Simulation summary

NaTaS2 (space group P63/mmc), (0001) surface / DFT-r2SCAN / surface formation energy 0.75 J/m²
(100) BaPbTe2 surface (space group I41/amd) / r2SCAN+rVV10 / surface formation energy 0.32 J/m²
(210) Zr5Te4 surface (space group I4/m) / DFT-r2SCAN / surface formation energy 0.63 J/m²
(130) Be2SiS2Cl4 surface (space group Ibam) / DFT-r2SCAN / surface formation energy 0.03 J/m²